Computed values

| crystal | symmetry | case | method | remark | result |
|---|---|---|---|---|---|
| monoclinic Ca$_{3}$Ga$_{2}$P$_{4}$ (calcium gallium phosphide) | C2/c, #15 | - | PBEsol | - | energy of formation -0.90 eV per atom |
| orthorhombic Ga$_{2}$PSb | Pmc2$_{1}$, #26 | - | HSE06 | - | volume 24.3 Å³ per atom |
| monoclinic Zn$_{2}$Sn$_{2}$GeO$_{8}$ | C2/m, #12 | (100) face, thickness t = 5.2 Å | AM05 | - | electron affinity 4.62 eV |
| tetragonal zircon BiVO$_{4}$ | I4$_{1}$/amd, #141 | rhenium substituting for vanadium (Re$_{\mathrm{V}}$), 1/6 substitution | PBEsol | - | net spin moment of the cell 2 μB |
| rock salt TiN | - | sodium substituting for titanium (Na$_{\mathrm{Ti}}$), 1/27 substitution | r2SCAN | - | density of states within about 0.4 eV of the Fermi level 0.381 states/eV per atom |
| tetragonal Ti$_{3}$TaCoAl$_{5}$ intermetallic | P4mm, #99 | (110) face, thickness t = 5.9 Å | HSE06 | doubtful: it includes the strain energy of another functional's geometry | surface energy 2.05 J/m² |
| ZnRh2B(110) surface | Cmcm | 8.4-Å-thick slab | PBEsol | - | work function 4.35 eV |
| tetragonal Sr$_{2}$Sb$_{2}$Te | I4/mmm, #139 | (101) face, thickness t = 12.5 Å | r2SCAN | - | surface energy 0.38 J/m² |